clean TiN (100) facet, MoF6 adsorbed, 1.16 nm² cell; r2SCAN+rVV10 (remark: a structure isn't fully relaxed); shortest distance from the molecule's F to the surface's Ti 1.99 Å; shortest distance from the molecule's Mo to the surface's N 2.11 Å; elongation of the molecule's most stretched Mo-F bond on adsorption 15 %; net Bader charge of the adsorbed molecule -1.69 e